MACE-MPA-0 (machine-learned potential) run on HfSrBaS4 (P21/m) finished: lowest zone-center optical phonon frequency (negative if imaginary) = -60.02 1/cm